LAK on r²SCAN geometries run on InGaZnO4 (amorphous), Ga atom (neighbours O at 1.85, 1.86 and 1.97 Å; H at 1.55 Å; nearest metal Ga at 2.99 Å; 1.55 Å from the defect) at interstitial H (charge -1; as H on metal; nearest metals Ga at 1.6 Å, Zn at 2.9 Å, Ga at 3.2 Å, In at 3.2 Å and Ga at 3.3 Å) (remark: such values missed their lab check; a learned potential made the glass; usually not the lowest form at this charge) finished: quadrupole coupling C_Q of ⁷¹Ga = 36.7 MHz, field-gradient asymmetry η = 0.42